Simulation summary

Task: estimate the HSE06 on r2SCAN geometries result for an extra Ir atom in amorphous Ta3N5 (Fermi level at mid-gap) (remark: not checked against measurements; a learned potential made the glass).
Answer: most stable charge state 3 e

Task: estimate the r2SCAN + one-dimensional multiphonon theory with HSE06 coupling result for a silicon vacancy adjacent to a substitutional boron impurity at the carbon site in 4H-SiC (P63mc) (on a hexagonal Si lattice site and a quasi-cubic C lattice site, total spin moment 0 μB in the +3 charge state and 1 μB in the +2 charge state) (remark: it has rearranged away from the named sites; the spin is unsure; may be a broken-symmetry spin state; one charge is never the lowest (negative U); the repulsion is overstated; such values missed their lab check badly, and real capture can be far faster).
Answer: direct multiphonon capture cross-section at 300 K (hole capture at charge +2) 4e-20 cm²

Task: estimate the rev-vdW-DF2 result for the reaction cyclo[CH(SiCl3)CHCHCHCH]* → cyclo[CH(SiCl2)CHCHCHCH]* + Cl* on Mo/Si-terminated tetragonal MoSi2(110) (remark: the barrier may be far too high, as the path may not begin at the reactant's lowest pose; DFT didn't follow the whole path; the saddle is mainly another motion than the bond's breaking).
Answer: Si-Cl distance in the transition state (breaking bond) 2.12 Å, magnitude of the transition state's imaginary frequency (rigid slab) 74 cm-1, net Bader charge on the adsorbate in the transition state -1.19 e and zero-point correction to the forward barrier -0.02 eV

Task: estimate the HISS result for a substitutional antimony impurity at the indium site in InP (μ_tot(q = +1) = 1 μB, μ_tot(q = 0) = 0 μB) (remark: this method missed its lab check).
Answer: transition level above valence band (+1/0) 1.40 eV and transition level below conduction band (+1/0) 0.33 eV

Q: What does r2SCAN+rVV10 give for initially bare tetragonal SrTiO3(001), TiO2-ended, after replacing 14.9 O per nm² by S (1.21 nm² slab cell) (remark: a rebuilt layer, which a real surface needn't reach; from a provisional projection)?
A: The mean ICOHP of the intact back bonds to O before the modification (surface Ti bonded to 1 S of the added atoms) is -4.60 eV and the mean ICOHP of the intact back bonds to O after the modification (surface Ti bonded to 1 S of the added atoms) is -4.51 eV.

Q: What does r2SCAN+rVV10 give for a substitutional carbon impurity at the antimony site in ordered AlSb0.75As0.25 (P-43m) (atomically ordered alloy)?
A: The Bader charge of the C atom (defect charge -1) is -2.90 e.

Task: estimate the PBEsol ΔSCF on r2SCAN+rVV10 geometries result for an O atom (in a molecule with no bond to the surface; bonded to H and C; donating an H bond to O) of intact adsorbed EtCOOH on low-cristobalite SiO2 (101) facet carrying trimethylsilyloxy groups at 2.4/nm² and OH at 2.4/nm² (at a coverage of 0.61/nm²) (remark: its lab check passed, but had no case like this; one of several forms of this termination; at best metastable, as a reacted form is lower).
Answer: core-level O 1s binding energy (from the vacuum level of the adsorbate-free surface, calibrated to one measured line) 538.37 eV and core-level O 1s binding-energy shift (relative to the substrate's own line) 1.15 eV

Task: estimate the HSE result for interstitial germanium diffusion in BN (F-43m) (path: the lowest for long-range travel, charge 0) (remark: not checked against measurements).
Answer: migration barrier 6.14 eV, migration volume (positive if pressure raises the barrier) -0.4 Å³, slope of the migration barrier with tensile biaxial strain in the (001) plane (minimum over orientations) -70 meV/%, slope of the migration barrier with tensile biaxial strain in the (001) plane (maximum over orientations) 64 meV/%, slope of the migration barrier with tensile strain under uniaxial stress along [110] (minimum over orientations) -127 meV/% and slope of the migration barrier with tensile strain under uniaxial stress along [110] (maximum over orientations) 122 meV/%

Q: What does harmonic transition-state theory on rev-vdW-DF2 give for the reaction Mo(CH2CHCH2)Cp(CO)2* → Mo(CH2CHCH2)Cp(CO)* + CO* on Mo(321) precovered with 6.6 CO per nm² (slab cell with a surface area of 1.67 nm²) (remark: this method missed its lab check on clean surfaces' barriers; an adsorbate's ring lies on the surface, and has nearly left its metal; the saddle has no imaginary mode on a rigid slab; the saddle is mainly another motion than the bond's breaking; may be too fast, as any rise to the separated fragments isn't counted)?
A: The log10 of the forward rate constant in s⁻¹ (200 °C) is 10.1, the log10 of the forward rate constant in s⁻¹ (300 °C) is 10.6 and the log10 of the forward rate constant in s⁻¹ (400 °C) is 10.9.

Task: estimate the DD-PBE0 on HSE06 geometries result for Sc on Hf's site next to W on Hf's site in monoclinic HfO2 (P21/c) (charge 0, spin 1/2, about C1 symmetry, nucleus: Hf with 7 O at 2.04 to 2.23 Å, 3.42 Å from the atom with the most spin) (remark: hardly checked against measurements for such a metal; the isotropic part lacks core polarization).
Answer: isotropic ¹⁷⁷Hf hyperfine coupling a 25.1 MHz and axial ¹⁷⁷Hf hyperfine coupling b (A∥ = a + 2b) 0.94 MHz

Q: What does r²SCAN give for an In atom (bonded to 5 O and 1 H; to 6 O without the defect; 2.05 Å from the defect) at an O vacancy holding one H (charge -1; as H on metal; the missing O was bonded to 4 In; nearest metals In at 2.0 Å, In at 2.2 Å, In at 2.3 Å, In at 2.6 Å and Zn at 3.5 Å) in a-InZnO (In:Zn = 2:1) (remark: not checked against measurements; a learned potential made the glass; it may ionize in a larger cell; metals trap two of the electrons, and in HSE06 such forms are almost never as stable as charge +1; without the cell's charged background, about 0.2 eV higher per unit of positive charge; with the core hole its sign may differ)?
A: The initial-state In 1s binding-energy shift (relative to its element's mean in the defect-free film) is 0.23 eV and the initial-state In 1s binding-energy shift (relative to the same atom without the defect) is 0.20 eV.

Task: estimate the HSE result for an oxygen vacancy adjacent to a substitutional gallium impurity at the aluminum site in theta-Al2O3 (lowest-energy configuration for each charge state) (remark: not checked against measurements).
Answer: change in formation energy at a hydrostatic volume change of -1.5% (charge 0) -5 meV, change in formation energy at a hydrostatic volume change of +1.5% (charge 0) -3 meV, change in formation energy at -2% biaxial strain in the (001) plane (charge 0) -91 meV, change in formation energy at +2% biaxial strain in the (001) plane (charge 0) 49 meV, change in formation energy at -1% strain under uniaxial stress along [100] (charge 0) 35 meV and change in formation energy at +1% strain under uniaxial stress along [100] (charge 0) -42 meV

Task: estimate the PBEsol ΔSCF on r2SCAN+rVV10 geometries result for an F atom (in F4Ta; bonded to Ta, and to Ti of the surface; one of 2 alike) of reacted TaF5 (split into F4Ta (on Si and Ti) and F (on Ti)) on TiSi2(001) (Strukturbericht C54, clean surface) (at a coverage of 0.64/nm²) (remark: its lab check passed, but had no case like this; the thin slab distorts; the surface is metastable, as it has a lower form; other products may be lower).
Answer: core-level F 1s binding energy (from the Fermi level, calibrated to one measured line) 685.25 eV

Task: estimate the r2SCAN+rVV10 on rescaled rev-vdW-DF2 geometries result for S migration (inward) at Al3Ti(110) (Al termination) (1.4 S·nm⁻², most stable surface site → most stable 2.15–5 Å subsurface site) (remark: not checked against measurements; the saddle leads to a state with a displaced host atom).
Answer: overall barrier (without zero-point energy) 5.24 eV

Task: estimate the r2SCAN+rVV10 result for the reaction C-C + HBr → C-Br + H-C of one molecule with one C-C bond in hydrogen-containing amorphous carbon (36 at.% H, cell formula C96H54) (bond length 1.57 Å at one typical site, C under attack bonded to 1 H and 3 C, leaving C to 4 C, inclined 98°, 104° and 121° to the bond) (remark: not checked against measurements; the glass is a bond-switching model).
Answer: energy of the molecule beside the bond before it reacts (relative to the free gas and the empty glass) 1.38 eV

Task: estimate the r2SCAN on HSE06 geometries result for F on O's site next to interstitial H in ZrSiO4 (I41/amd) (charge -1, spin 1/2, about C1 symmetry, nucleus: F with 1 Si at 1.96 Å, 1 H at 2.03 Å and 2 Zr at 2.25 to 2.30 Å, part of the defect, 2.3 Å from the atom with the most spin).
Answer: net spin on the atom (in its Voronoi cell) 0.022 electrons

Q: What does PBEsol on r2SCAN geometries give for a substitutional chromium impurity at the niobium site in NbN (P-6m2) (element-rich limits at μi = μi(pure element) or where a vacancy formation energy reaches zero, other compounds neglected) (remark: not checked against measurements)?
A: The solution energy (Nb-rich, Cr from bulk Cr) is 1.87 eV and the solution energy (N-rich, Cr from bulk Cr) is -0.79 eV.

Task: estimate the DD-PBE0 on HSE06 geometries result for an interstitial fluorine atom adjacent to a substitutional titanium impurity at the zirconium site in monoclinic ZrO2 (P21/c) (defect charge -2, electron spin 1/2, point symmetry ~C1).
Answer: net spin on all the F atoms 0.00 electrons, net spin on all the O atoms 0.08 electrons, net spin on all the Ti atoms 0.90 electrons and net spin on all the Zr atoms 0.02 electrons

Q: What does RPBE//rev-vdW-DF2 give for O2 on Cp-precovered Ir(111) (1.9 Cp/nm²) (slab cell with a surface area of 1.61 nm²) (remark: the same calculation in rev-vdW-DF2 missed its lab check on clean surfaces; an adsorbed state may be short-lived; the layer has a lower arrangement that the search missed)?
A: The adsorption energy (negative if bound) is -0.92 eV.

Task: estimate the ωB97M-V//ωB97X-D3(BJ) result for the gas-phase dissociative ionization e⁻ + Sb(NMe2)3 → Sb(NMe2)2 + NMe2⁺ (rearranged) + 2 e⁻ (remark: not checked against measurements).
Answer: thermochemical threshold energy at 0 K 8.08 eV

Task: estimate the HISS result for missing oxygen atom in amorphous In-Ga-Zn oxide with In, Ga and Zn in the atomic ratio 3:1:2 (168-atom model no. 2) (remark: a learned potential made the glass; not checked against measurements).
Answer: long-range migration barrier from the deepest site (charge +2) 1.23 eV

Task: estimate the RPBE//rev-vdW-DF2 result for the reaction Co(CO)3(NO)* → Co(CO)3* + NO* on Al/Co-terminated CoAl(110) precovered with 4.4 H per nm² (0.91 nm² cell) (remark: the program warned about an electronic state).
Answer: activation barrier from the adsorbed reactant 0.65 eV and energy of the transition state relative to the gas-phase reactant -0.45 eV

Q: What does collision-limit rate theory on CCSD(T)//ωB97X-D3(BJ) give for the gas-phase reaction Zr(OH)2F2 + H2O → Zr(OH)3F + HF (remark: the same calculation in ωB97M-V missed its lab check on rates; no saddle was found, and the real rate may be far lower)?
A: The log10 of an upper bound on the rate constant in cm³ molecule⁻¹ s⁻¹ (100 °C, high-pressure limit) is -15.8, the log10 of an upper bound on the rate constant in cm³ molecule⁻¹ s⁻¹ (200 °C, high-pressure limit) is -14.3, the log10 of an upper bound on the rate constant in cm³ molecule⁻¹ s⁻¹ (300 °C, high-pressure limit) is -13.3 and the log10 of an upper bound on the rate constant in cm³ molecule⁻¹ s⁻¹ (400 °C, high-pressure limit) is -12.6.

Task: estimate the HSE result for an O vacancy near the interface of HfO2/SiO2 on the Si(001) substrate (within amorphous SiO2, 0.1 Å from interface 3 (second SiO2/HfO2 boundary), 3 Hf neighbours at the site) (remark: one site in one model; shallow levels aren't counted).
Answer: stable charge with the Fermi level at the VBM of Si 1 e and stable charge with the Fermi level at the CBM of Si 0.00 e